We ran r²SCAN on rhombohedral As3CsO12Sn2 in R-3c and found that its electron mass (in the ab plane) is 0.36 m_e and its electron mass (along c) is 0.34 m_e.